SrMn<sub>2</sub>F<sub>6</sub> in C2/m / r2SCAN+U / elastic modulus c<sub>11</sub> 81.2 GPa / elastic modulus c<sub>12</sub> 35.0 GPa / elastic modulus c<sub>13</sub> 43.8 GPa / elastic modulus c<sub>22</sub> 105 GPa / elastic modulus c<sub>23</sub> 23.4 GPa / elastic modulus c<sub>33</sub> 75.9 GPa
YSc3O6 in P21/m / DFT (r2SCAN) / elastic modulus c<sub>11</sub> 303 GPa / elastic modulus c<sub>12</sub> 82.4 GPa / elastic modulus c<sub>13</sub> 117 GPa / elastic modulus c<sub>22</sub> 357 GPa / elastic modulus c<sub>23</sub> 120 GPa / elastic modulus c<sub>33</sub> 350 GPa
Ba3Co2RuO9 in Cm / r2SCAN+U / elastic modulus c<sub>44</sub> 42.3 GPa / elastic modulus c<sub>55</sub> 43.2 GPa / elastic modulus c<sub>66</sub> 63.0 GPa / elastic modulus c<sub>15</sub> -3.9 GPa / elastic modulus c<sub>25</sub> 1.8 GPa / elastic modulus c<sub>35</sub> 2.2 GPa
Er3FeSi3 in C2/m / DFT (r2SCAN) / elastic modulus c<sub>44</sub> 84.8 GPa / elastic modulus c<sub>55</sub> 57.9 GPa / elastic modulus c<sub>66</sub> 78.6 GPa / elastic modulus c<sub>15</sub> -7.0 GPa / elastic modulus c<sub>25</sub> 0.0 GPa / elastic modulus c<sub>35</sub> 2.0 GPa
Y<sub>3</sub>BiO<sub>7</sub> in P-1 / DFT (r2SCAN) / elastic modulus c<sub>45</sub> 9.6 GPa / elastic modulus c<sub>46</sub> 0.9 GPa / elastic modulus c<sub>56</sub> 2.6 GPa
Ca(HSeO<sub>4</sub>)<sub>2</sub>·H<sub>2</sub>O in P2<sub>1</sub>/c / r2SCAN+rVV10 / elastic modulus c<sub>44</sub> 20.5 GPa / elastic modulus c<sub>55</sub> 29.0 GPa / elastic modulus c<sub>66</sub> 16.8 GPa / elastic modulus c<sub>15</sub> 4.9 GPa / elastic modulus c<sub>25</sub> 1.8 GPa / elastic modulus c<sub>35</sub> 0.9 GPa
C<sub>10</sub>H<sub>12</sub>La<sub>2</sub>O<sub>16</sub> in P2<sub>1</sub>/c / r2SCAN+rVV10 / elastic modulus c<sub>46</sub> -0.5 GPa
V<sub>5</sub>Mo<sub>4</sub>Cr in P4/mmm / DFT (r2SCAN) / elastic modulus c<sub>11</sub> 364 GPa / elastic modulus c<sub>12</sub> 120 GPa / elastic modulus c<sub>13</sub> 124 GPa / elastic modulus c<sub>33</sub> 351 GPa / elastic modulus c<sub>44</sub> 41.5 GPa / elastic modulus c<sub>66</sub> 44.8 GPa
Y<sub>2</sub>InB<sub>2</sub> in Cmmm / DFT (r2SCAN) / elastic modulus c<sub>44</sub> 64.6 GPa / elastic modulus c<sub>55</sub> 64.0 GPa / elastic modulus c<sub>66</sub> 67.6 GPa
Mg<sub>2</sub>Pd<sub>2</sub>Pt<sub>3</sub> in C2/m / DFT (r2SCAN) / elastic modulus c<sub>46</sub> -2.3 GPa
Ba<sub>6</sub>W<sub>2</sub>ON<sub>6</sub> in R-3 / DFT (r2SCAN) / elastic modulus c<sub>11</sub> 105 GPa / elastic modulus c<sub>12</sub> 41.0 GPa / elastic modulus c<sub>13</sub> 42.7 GPa / elastic modulus c<sub>33</sub> 59.1 GPa / elastic modulus c<sub>44</sub> 26.7 GPa / elastic modulus c<sub>14</sub> 4.5 GPa
Te<sub>2</sub>O<sub>3</sub>F<sub>2</sub> in P-1 / r2SCAN+rVV10 / elastic modulus c<sub>44</sub> 27.0 GPa / elastic modulus c<sub>55</sub> 27.7 GPa / elastic modulus c<sub>66</sub> 33.3 GPa / elastic modulus c<sub>14</sub> -3.4 GPa / elastic modulus c<sub>15</sub> -5.7 GPa / elastic modulus c<sub>16</sub> 5.1 GPa